At the r²SCAN+D3(BJ) level, WTaS2Se2 [P3m1] (ε_biax = +1% in the (0001) plane) shows a lowest optical-branch frequency at the BZ center (negative for an imaginary mode) of 20.71 1/cm. According to optB88-vdW, TaZrC [P21/m] has a N(E) within ~0.2 eV of EF of 0.781 states/eV per atom. According to r²SCAN+rVV10, Hf4GeSn3 [P-43m] has a volume of 32.5 Å³ per atom. At the r2SCAN level, Zn3Mg2S4Se [Imm2] shows a formation enthalpy of -1.21 eV/atom. According to PBEsol, CsRbS [F-43m] has a volume of 40.6 Å³ per atom. At the HSE06 level, Ni2Mo3 [C2/m] shows a formation enthalpy of 0.09 eV/atom. According to PBEsol, Mo5Ta [Cmmm] has an a of 4.459 angstrom, a unit-cell edge length b of 9.471 angstrom, a c-axis length of 4.450 angstrom, a theoretical density of 11.68 g cm⁻³ and a mean NN distance of 2.719 angstrom. According to r²SCAN+SOC, InTlRb2Br4 [P2/m] has a formation enthalpy of -1.48 eV/atom. According to SG4, MgPbZnSnTe4 [P2/m] has a formation enthalpy of -0.37 eV/atom. At the r2SCAN level, Mo2Si3C5 [R3m] shows an a of 3.108 angstrom, a c-axis length of 40.44 angstrom, a theoretical density of 4.951 g cm⁻³, a mean NN distance of 1.924 angstrom, a shortest bond length from C to its first coordination sphere of 1.888 angstrom and a longest C bond length in the first coordination shell of 2.118 angstrom. At the HSE06 level, GaAl3S2Te4 [P1] shows a calculated bandgap of 2.76 eV. At the r2SCAN level, BaTi2N3 [Immm] (on the lattice of CaTi2N3) shows a mean NN distance of 2.058 angstrom and a ⟨d⟩ from the Ba site to its 8 NNs of 2.705 angstrom. According to TASK, AlSb [F-43m] has a calculated bandgap of 2.11 eV. In the lab, it shows a band gap of 1.58 eV (sphalerite, 300 K, indirect). According to Stillinger-Weber (force field), Cd6S5Se [Pmm2] has a lowest optical-branch frequency at the BZ center (negative for an imaginary mode) of 64.32 1/cm. At the TM level, Ca3AsFBr2 [P4/mmm] shows a harmonic mean of the directional hole effective masses of 0.369 m_e. According to r2SCAN, CrB-type YGe [Cmcm] (+2.4% shear deformation between [010] and [100]) has a mean NN distance of 2.827 angstrom, a shortest bond length from Ge to its first coordination sphere of 2.687 angstrom and a longest Ge bond length in the first coordination shell of 3.247 angstrom.